First-principles data

With ωB97M-V//ωB97X-D3(BJ), we obtain for gaseous Ru(Me-amd)2⁻ (anion of: bis(N,N'-dimethylacetamidinato)ruthenium) (remark: more diffuse functions might bind the anion more) a spin degeneracy of the electronic ground state of 2.